NbAlC (P4/nmm, No. 129), (110) surface, t_film = 6.6 Å | r2SCAN | surface energy 1.1 J/m^2
CrRh (Cmmm, No. 65), (100) surface, t_film = 11.4 Å | LDA (remark: doubtful: it includes the strain energy of another functional's geometry) | surface energy 3.3 J/m^2